DFT results

| formula | case | functional | remark | result |
|---|---|---|---|---|
| a free-standing (111) film of 3 cation layers cut from rhombohedral (R3) HfO2 | indexed on a 5.1 × 5.1 × 5.1 Å cell, bare, faces named by its polarization as cut | r2SCAN on r2SCAN+rVV10 geometries | not checked against measurements; the film left that phase as it relaxed, and what it became depends on the search | excess energy per surface area (mean of both faces, relative to the crystal) 1.134 J/m²; energy relative to the bulk monoclinic (P21/c) phase 723.2 meV per cation; vacuum level at the polarization's positive face minus that at its negative face 0.00 eV |
| freestanding (111)-oriented ZrO₂ thin film 5 cation layers thick, cut from the ferroelectric orthorhombic Pca2_1 phase | polar axis c, bare | LDA on r2SCAN+rVV10 geometries | not checked against measurements; includes the effect of the field from its faces' net charge | excess energy per surface area (mean of both faces, relative to the crystal) 1.534 J/m²; energy relative to the bulk monoclinic (P21/c) phase 478.2 meV per cation |